Computed values

We ran DFT (r2SCAN) on ScHfNi2Sb2 (I-42d) and found that its mean Bader charge (Sc) is 1.52 e, its mean Bader charge (Hf) is 1.58 e, its mean Bader charge (Ni) is -0.86 e and its mean Bader charge (Sb) is -0.68 e.
When buergerite (NaFe3Al6Si6O21(BO3)3F) is calculated with r2SCAN+U, the formation energy is -2.9 eV/atom.
When CaNi2P4 (Fddd, No. 70) is calculated with DFT (r2SCAN), the interband ε2 (3 eV) is 12 and the interband ε2 (5 eV) is 7.9.
We ran r2SCAN+rVV10 on Na2Sn3Te6 (C2/m) and found that its field gradient Vzz (Na) is -0.31 ×10²¹ V/m², its field gradient's asymmetry (Na) is 0.03, its quadrupole coupling size (Na) is 0.777 MHz and its highest NQR line (Na) is 0.388 MHz.
We ran r2SCAN+U+rVV10 on MnMo2F12 (P-1, No. 2) and found that its energy above hull is 4 meV/atom and its density is 3.92 g/cm³.
When Li2CrVS4 (C2/m, No. 12) is calculated with DFT (r2SCAN), the electron density of states mass is 4.9 m_e, the effective density of conduction states at 300 K is 2.7e+20 per cm³, the distance to the next conduction band of its spin is 0.29 eV, the hole mass is 2.4 m_e, the hole density of states mass is 5.1 m_e and the effective density of valence states at 300 K is 2.9e+20 per cm³.
When Ti2TaPt9 (P4/mmm, No. 123) is calculated with DFT (r2SCAN), the volume is 15 Å³/atom.
We ran DFT (r2SCAN) on Zr2Ir3Pt3 (Pmmm, No. 47) and found that its mean Bader basin volume (Zr) is 11.1 Å³, its mean Bader basin volume (Ir) is 17.3 Å³ and its mean Bader basin volume (Pt) is 17.4 Å³.
When Rb2Cu(H2P2O7)2·2H2O (P-1, No. 2) is calculated with DFT (r2SCAN), the gap slope with pressure is -258 meV/GPa, the theoretical gap slope with log volume is 4.39 eV, the theoretical least direct gap slope with log volume is 4.35 eV and the hydrostatic bulk modulus is 17.0 GPa.
When Sc3RuAu2 (P4/mmm, No. 123) is calculated with DFT (r2SCAN), the volume is 18 Å³/atom.
We ran DFT (r2SCAN) on V6SiSb (Pm-3) and found that its states at the Fermi level per eV per atom of its element (V 3d) is 1.25, its states at the Fermi level per eV per atom of its element (Si 3p) is 0.12, its states at the Fermi level per eV per atom of its element (Sb 5s) is 0.011 and its states at the Fermi level per eV per atom of its element (Sb 5p) is 0.092.
When Ba2AmTiO6 (Fm-3m, No. 225) is calculated with hybrid DFT (HSE06), the theoretical band gap is 2.6 eV.